When Al4As3Sb (space group Pmm2, orthorhombic) ((001) biaxial strain, ε = +0.5%) is calculated with PET-OMAD-S (machine-learned potential), the mean lattice thermal conductivity at 300 K is 34.53 W/(m K) and the mean lattice thermal conductivity at 300 K with a single isotope of each element is 34.86 W/(m K). When Y2SH4 (space group R-3m) is calculated with DFT-PBEsol, the formation energy is -1.12 eV per atom.